Simulation summary

SevenNet-l3i5 (machine-learned potential) gives the yttrium silicide Y₃Si (Pnma) a heat of formation of -0.5 eV per atom. PBEsol predicts that Zn₂Cd₃Se₃TeS (Cm) has a heat of formation of -0.5 eV per atom. HSE06 gives the Ta-Ag-Au compound Ta₈AgAu₃ (P1) (remark: doubtful: it includes the strain energy of another functional's geometry) a heat of formation of 0.0 eV per atom. HSE06 predicts that CoSn4 (I41/acd) (remark: doubtful: it includes the strain energy of another functional's geometry) has a heat of formation of 0.1 eV per atom. MS-PBEl predicts that the hafnium zirconium titanium selenide HfZrTi₂Se₈ (C2/m) (remark: doubtful: it includes the strain energy of another functional's geometry) has a heat of formation of -1.2 eV per atom. HSE06 gives the Pd-Au-Sn compound Pd₃AuSn (C2/c) (remark: doubtful: it includes the strain energy of another functional's geometry) a heat of formation of -0.5 eV per atom. PBEsol gives Li₂SiF₆ (P321) a heat of formation of -3.2 eV per atom. Measurements on it find a formation enthalpy of -2880 kJ/mol, or -3.317 eV/atom (298.15 K). WC predicts that the cobalt gallium germanide Co₂Ga₂Ge (P3̄m1) (remark: doubtful: it includes the strain energy of another functional's geometry) has a heat of formation of -0.3 eV per atom.